crystal  case  method  remark  result
bare TiN(100)  reaction [C4H9S]* + MoOF4 → F* + [C4H9S]MoOF3* at a full inhibitor layer of butanethiol (bound by BuSH → C4H9S* + ½ H2; 5.6 per nm²), 1.78 nm² cell, gas at 10 Pa  transition-state theory on rev-vdW-DF2//r²SCAN+rVV10  not checked against measurements; from a constrained structure, not a true saddle; in the adsorbed product the ligand only bridges to the surface; other bonds change too; the reference layer relaxed to a lower form; the top may be a constrained point on the way into the layer; with estimated vibrations  log10 of the backward rate constant (s⁻¹) at 400 °C 2.8
clean Mo(110)  reaction [C4H10N]* + MoCl5 → Cl* + [C4H10N]MoCl4* at a full inhibitor layer of butylamine (bound by BuNH2 → C4H10N* + ½ H2; 5.9 per nm²), less one molecule per cell,, 1.54 nm² slab cell, gas phase at 10 Pa  transition-state theory on optB88-vdW//r²SCAN+rVV10  not checked against measurements; from a constrained structure, not a true saddle; its electronic state is in doubt; the top may be a constrained point on the way into the layer; with estimated vibrations  log10 of the backward rate constant (s⁻¹) at 400 °C -5.5
amorphous HfO2 with 6.7 OH per nm²  reaction O-H* + MoOF4 → O-MoOF3* + HF, 1.19 nm² cell, gas at 10 Pa  transition-state theory on HSE06-D3(BJ)//r²SCAN+rVV10  r2SCAN+rVV10 missed its lab check on sticking probabilities; one patch of a glass that a learned potential made; the products lie above the transition state; the saddle covers only part of the step  log10 of the backward rate constant (s⁻¹) at 250 °C 12.2; base-10 logarithm of the reactive sticking coefficient, 250 °C 0.0
bare Cu(111)  reaction HfCp(NMe2)3 → C11H22HfN3* + H* (by C-H scission; HfCp(NMe2)3 = (cyclopentadienyl)tris(dimethylamido)hafnium) at a full inhibitor layer of hexafluoroacetylacetone (enol) (bound by Hhfac → C5HO2F6* + ½ H2; 2.7 per nm²), less one molecule per cell,, 1.48 nm² cell, gas at 10 Pa  transition-state theory on r²SCAN+rVV10  not checked against measurements; a product has no bond to the surface, and might desorb; an unconfirmed saddle; the inhibitors move aside, over an unknown barrier; with estimated vibrations  log10 of the backward rate constant (s⁻¹) at 250 °C 10.1
bare W(110)  reaction Hf(OtBu)4 → C16H35HfO4* + H* (by C-H scission; Hf(OtBu)4 = tetrakis(tert-butoxo)hafnium) at a full inhibitor layer of ethanol (bound by EtOH → C2H5O* + ½ H2; 6.7 per nm²), 1.48 nm² cell, gas at 10 Pa  transition-state theory on optB88-vdW//r²SCAN+rVV10  not checked against measurements; a product has no bond to the surface, and might desorb; an unconfirmed saddle; with estimated vibrations  log10 of the backward rate constant (s⁻¹) at 250 °C 6.2
clean Ru(0001)  reaction [C5H7O2]* + MoCl5 → Cl* + [C5H7O2]MoCl4* at a full inhibitor layer of acetylacetone (enol) (bound by Hacac → C5H7O2* + ½ H2; 2.5 per nm²), 1.57 nm² slab cell, gas phase at 10 Pa  transition-state theory on optB88-vdW//r²SCAN+rVV10  not checked against measurements; from a constrained structure, not a true saddle; the top may be a constrained point on the way into the layer; with estimated vibrations  log10 of the backward rate constant (s⁻¹) at 400 °C 5.7
amorphous Al2O3 with 7.2 OH per nm²  reaction O-H* + GaMe3 → O-GaMe2* + CH4 (GaMe3 = trimethylgallium), 1.11 nm² cell, gas at 10 Pa  transition-state theory on optB88-vdW//r²SCAN+rVV10  r2SCAN+rVV10 missed its lab check on sticking probabilities; one patch of a glass that a learned potential made; the slab has a lower form  log10 of the backward rate constant (s⁻¹) at 250 °C -4.3; base-10 logarithm of the reactive sticking coefficient, 250 °C 0.0
a-Si3N4 slab terminated by NH2 (4.3 nm⁻²) and NH (4.3 nm⁻²)  reaction N-H* + WCl5 → N-WCl4* + HCl, 1.16 nm² slab cell, gas phase at 10 Pa  transition-state theory on optB88-vdW//r²SCAN+rVV10  r2SCAN+rVV10 missed its lab check on sticking probabilities; its edge-sharing tetrahedra may be unusually reactive; one patch of a glass that a learned potential made; other bonds change too; the slab has a lower form  log10 of the backward rate constant (s⁻¹) at 250 °C 5.4; base-10 logarithm of the reactive sticking coefficient, 250 °C 0.0